Calculated properties

At the ωB97X-D3(BJ) level, the protonolysis reaction Al(CH3)3 + CH3C(O)OH → Al(CH3C(O)O)(CH3)2 + CH4 in the gas phase shows a reacting Al-C bond length in reactant 1 of 1.96 Å, a Mayer bond order of the reacting Al-C bond in the first reactant of 1.05, a first reactant's Hirshfeld charge on aluminum of 0.59 e, a bond distance d(H–O) (reactant 2, reacting bond) of 0.97 Å and a H–O Mayer bond order in the second reactant (reacting bond) of 0.95.
According to ωB97X-V, an intermediate in the gas-phase ligand-exchange reaction Co(CH2CHCH2)(CO)3 + AlH(CH3)2 → CoH(CO)3 + Al(CH2CHCH2)(CH3)2 (off-pathway species, S = 0, with both reactant-side and product-side bonds) has an Al–C separation for the bond created by the reaction of 2.32 Å and a MBO of the Al–C bond that forms in the reaction of 0.72.
According to ωB97X-D3(BJ), an intermediate of the gas-phase ligand exchange Ga(CH3)3 + Al(N(CH3)2)3 → Ga(N(CH3)2)(CH3)2 + Al(N(CH3)2)2(CH3) (singlet state, after bond formation but before bond cleavage) has an Al–C separation for the bond created by the reaction of 2.11 Å and a MBO of the Al–C bond that forms in the reaction of 0.71.